{"compound": "cubic SrTiO3", "space_group": "Pm-3m", "system": "Ce on Ti's site", "method": "DFT-r2SCAN", "remark": "this charge state isn't settled", "net atomic charge of Ce from Bader analysis, defect charge state +2 [e]": 2.29}